- Rb2RuI2Cl4 (C2/m): r2SCAN+rVV10 enthalpy of formation -1.31 eV per atom
- NaPbInTe3 (P2_1/m): r2SCAN+rVV10 volume per atom 37.3 A^3/atom